Computed values

Crystal, Symmetry, Case, Method, Remark, Result
HfSSe, P2/m, (100) plane strained biaxially by +1.5%, PBE+D3(BJ), without LO-TO splitting, highest phonon wavenumber at q = 0 (without LO–TO splitting) 305 1/cm
Mg2AsI, R3m, (0001) plane strained biaxially by -1.5%, PET-OMAD-S (machine-learned potential), -, volume 30.6 Å^3/atom
MoPdS4, Imma, -, DFT (PBE), -, "near-Fermi-level density of states (DOS, window half-width ≈ 0.4 eV) 0.587 states/eV per atom"
LaTiO2S, P4/mmm, -, DFT (PBE), -, unit-cell edge length a 4.000 Å; unit-cell edge length c 4.796 Å; mass density 5.427 g cm⁻³; mean NN distance 2.245 Å